DFT results

The (10-10) facet of CsMgCl3 (cesium magnesium trichloride) (P6_3/mmc) (18.7 Å film) was studied in PBE0@PBE, where its EA equals 0.44 eV. Zn4CdSe5(11-20) (R3m) (8.1 Å film) was studied in PBE (remark: doubtful: it includes the strain energy of another functional's geometry), where its γ_surf equals 0.26 J m⁻². Within PBEsol, the (010) surface of InAlN2 (Pna21) (10.0 Å film) is found to have a VBM depth below vacuum of 5.58 eV. Within MACE-MPA-0 (machine-learned potential), normal spinel magnesium orthostannate is found to have a Hill shear modulus of 67.77 GPa, a modulus of elasticity (Hill average) of 176.4 GPa, an elastic constant C11 of 204.3 GPa, an elastic constant C12 of 119.6 GPa and an elastic constant C44 of 92.93 GPa. Within optB88-vdW, the (110) surface of zinc-blende InSb (F-43m) (6.9 Å film) is found to have a VBM depth below vacuum of 4.61 eV. In experiments on the (110) surface of InSb (F-43m), the ionisation energy is 4.77 eV (single crystal, (110) face, 300 K, p-type, 5e14 cm-3, photoelectric emission). Within LDA, L21 SnFe2Ti(110) (6.3 Å film) (remark: doubtful: it includes the strain energy of another functional's geometry) is found to have a γ_surf of 2.46 J m⁻². Within PBEsol, Zr_Hf in PdHf2 (I4/mmm) (10% Zr) is found to have a DOS within ~0.4 eV of E_F of 0.644 states/eV per atom. orthorhombic platinum silicide was studied in revPBE, where its DOS within ~0.2 eV of E_F equals 0.223 states/eV per atom. I_S in Se3S (P3_1) (1 in 9) was studied in PBEsol, where its total spin magnetic moment of the cell equals 1 μB and its largest atomic spin magnetic moment equals 0.254 μB. A free-standing 2D crystal of Pb3CdO4 (P4mm) (2 layers) was studied in r²SCAN+D3(BJ), where its calculated E_g^dir equals 1.938 eV. Within PBE, D1a Ni4Mo(110) (12.2 Å film) is found to have a mean nearest-neighbor separation of 2.494 angstrom, a distance between the top and bottom atomic planes of the slab of 11.11 angstrom and a minimum distance between any two atoms of 2.465 angstrom. B2 RuHf(110) (Pm-3m) (11.3 Å film) was studied in PBE (remark: doubtful: it includes the strain energy of another functional's geometry), where its γ_surf equals 2.35 J m⁻². Within optB88-vdW, PbCdSeTe(11-20) (P3m1) (9.2 Å film) (remark: doubtful: it includes the strain energy of another functional's geometry) is found to have a γ_surf of 0.25 J m⁻². Within PET-MAD-S 1.6 (machine-learned potential), W_Ta (site 2 of 2) in Nb2Ta2AsP3 (C2) (1 in 8) is found to have an energy of substitution of 1.34 eV. Sr2Li2CTe(100) (Pmn2_1) (4.1 Å film) was studied in PBEsol, where its EA equals 2.16 eV. Within rVV10, MoWTe4 (P-6m2) is found to have a V/N of 26.6 Å³ per atom.